WS2 (0001) covered by ZnPdF6 (01-12) by r2SCAN+rVV10 with HSE06 band edges -> valence band step from WS2 to ZnPdF6 -3.22 eV, conduction band step from WS2 to ZnPdF6 -0.819 eV
CdTe (110) covered by CaZrO3 (001) by r2SCAN+rVV10 with HSE06 band edges -> valence band step from CdTe to CaZrO3 -2.44 eV, conduction band step from CdTe to CaZrO3 1.90 eV